DFT results

A (110)-oriented surface of cubic NiCuTe (space group F-43m, #216) (6.1 Å film) was studied in DFT-PBEsol, where its mean distance to the nearest neighbour equals 2.412 Å, its distance between the film's outermost nuclei equals 4.466 Å and its shortest distance between two atoms equals 2.352 Å.
Within DFT (r2SCAN), a (110)-oriented surface of Heusler YAu2In (space group Fm-3m, #225) (4.9 Å film) is found to have a mean distance to the nearest neighbour of 2.908 Å, a distance between the film's outermost nuclei of 2.836 Å and a shortest distance between two atoms of 2.868 Å.
Within DFT (r2SCAN), the (010) surface of La6NSe3S2 (space group C2/m) (6.1 Å film) is found to have a mean distance to the nearest neighbour of 2.778 Å, a distance between the film's outermost nuclei of 4.415 Å and a shortest distance between two atoms of 2.533 Å.
Within DFT (r2SCAN), a (010)-oriented surface of monoclinic ScNb2O6 (space group P2_1/c, #14) (9.5 Å film) is found to have a mean distance to the nearest neighbour of 1.920 Å, a distance between the film's outermost nuclei of 9.309 Å and a shortest distance between two atoms of 1.815 Å.
A (11-20)-oriented surface of rhombohedral Sn2Ge3SeTe4 (space group R3m, #160) (8.5 Å film) was studied in DFT (r2SCAN), where its mean distance to the nearest neighbour equals 2.758 Å, its distance between the film's outermost nuclei equals 6.641 Å and its shortest distance between two atoms equals 2.622 Å.
A (110)-oriented surface of cubic MgPdAuZn (space group F-43m, #216) (13.3 Å film) was studied in DFT (r2SCAN), where its mean distance to the nearest neighbour equals 2.677 Å, its distance between the film's outermost nuclei equals 11.40 Å and its shortest distance between two atoms equals 2.604 Å.
Within DFT (r2SCAN), a (110)-oriented surface of tetragonal Zr5Ru4Ni (space group P4/mmm, #123) (4.5 Å film) is found to have a mean distance to the nearest neighbour of 2.605 Å, a distance between the film's outermost nuclei of 2.315 Å and a shortest distance between two atoms of 2.535 Å.
Within hybrid DFT (HSE06), a (100)-oriented surface of monoclinic BaPdO3 (space group C2/m, #12) (14.6 Å film) is found to have a mean distance to the nearest neighbour of 2.128 Å, a distance between the film's outermost nuclei of 12.89 Å and a shortest distance between two atoms of 1.980 Å.
The (001) surface of ZrNiGe (space group Pnma) (7.3 Å film) was studied in DFT (r2SCAN), where its mean distance to the nearest neighbour equals 2.490 Å, its distance between the film's outermost nuclei equals 6.053 Å and its shortest distance between two atoms equals 2.328 Å.
A (11-20)-oriented surface of hexagonal MnIr3 (space group P-6m2, #187) (5.4 Å film) was studied in DFT-PBEsol (remark: doubtful), where its mean distance to the nearest neighbour equals 2.531 Å, its distance between the film's outermost nuclei equals 3.885 Å and its shortest distance between two atoms equals 2.488 Å.
Within DFT (r2SCAN), the (100) surface of MgTi2Pt2 (space group P4/mbm) (11.3 Å film) is found to have a mean distance to the nearest neighbour of 2.626 Å, a distance between the film's outermost nuclei of 9.530 Å and a shortest distance between two atoms of 2.571 Å.
The (11-20) surface of W2MoN3 (space group P-6m2) (5.7 Å film) was studied in DFT-PBEsol, where its mean distance to the nearest neighbour equals 2.078 Å, its distance between the film's outermost nuclei equals 4.116 Å and its shortest distance between two atoms equals 2.041 Å.
A two-dimensional structure of tetragonal Nb5Se2 (space group I4/mmm, #139) (2 layers) was studied in r2SCAN+D3(BJ), where its mean distance to the nearest neighbour equals 2.739 Å, its height between the outermost atoms equals 20.55 Å and its mean spacing of the layers equals 11.62 Å.
Within DFT (r2SCAN), orthorhombic YbPdIr (space group Imma, #74) (remark: doubtful: two programs disagree under PBEsol) is found to have a mean distance to the nearest neighbour of 2.755 Å, a lattice constant a of 5.119 Å and a mean distance from Ir to its 6 nearest neighbours of 2.638 Å.
A two-dimensional structure of trigonal BSe (space group P-3m1, #164) (3 layers) was studied in HSE06+D3, where its mean distance to the nearest neighbour equals 1.882 Å, its height between the outermost atoms equals 18.22 Å and its mean spacing of the layers equals 7.354 Å.
A (100)-oriented surface of tetragonal InAl4Sb5 (space group I-4m2, #119) (8.8 Å film) was studied in hybrid DFT (HSE06), where its mean distance to the nearest neighbour equals 2.673 Å, its distance between the film's outermost nuclei equals 7.314 Å and its shortest distance between two atoms equals 2.640 Å.